Calculated properties

ωB97X-D3(BJ) predicts that gaseous Ru(PhEt)(dmbd) (name: (2,3-dimethylbutadiene)(ethylbenzene)ruthenium) has a smallest ruthenium–carbon internuclear separation (central atom to ligand) of 2.118 Å, a center-to-ligand d_max(Ru–C) of 2.212 Å and a PhEt-Ru-dmbd angle of 173 degrees.
ωB97X-D3(BJ) predicts that gaseous Ru(CO)3(py) (name: tricarbonyl(pyridine)ruthenium) has a smallest ruthenium–carbon internuclear separation (central atom to ligand) of 1.862 Å, a center-to-ligand d_max(Ru–C) of 1.906 Å, a R_Ru–N of 2.158 Å, a smallest C–Ru–C bond angle of 89 deg, a maximum bond angle θ(C-Ru-C) of 138 deg and a smallest angle between Ru–C and Ru–N bonds at the same Ru atom of 92 deg.
ωB97X-D3(BJ) predicts that gaseous Ru(C2H4)(CO)4⁺ (doublet, cation of: tetracarbonyl(ethylene)ruthenium) has a smallest ruthenium–carbon internuclear separation (central atom to ligand) of 1.948 Å, a center-to-ligand d_max(Ru–C) of 2.437 Å, a smallest C–Ru–C bond angle of 90 deg, a maximum bond angle θ(C-Ru-C) of 172 deg, a smallest C-Ru-C2H4 angle of 88 degrees and a largest C-Ru-C2H4 angle of 163 degrees.
PBE0-D3(BJ) predicts that gaseous Ru(EtCp)2 has a shortest bond length from the central Ru to a ligand C atom of 2.168 Å, a longest Ru-C bond length from the central atom to a ligand of 2.179 Å, a Knizia IAO charge on the central Ru atom of 0.58 e and a Bader charge of the central Ru atom of 0.61 e.